Calculated properties

## MgV2O6 [C2/m], -2.4% uniaxial strain along [100]
DFT-HSE06 results
remark: doubtful: a label or description may not fit the structure that was computed
calculated minimum direct band gap: 4.313 eV

## RuCo2Ag [P3m1], at 6 GPa
OFR2 results
density of states within about 0.2 eV of the Fermi energy: 0.859 states/eV per atom
average Fermi velocity: 3.313 10⁵ m/s
degree of spin polarisation around EF: -8.40 %
maximum atom-resolved spin moment: 1.731 μ_B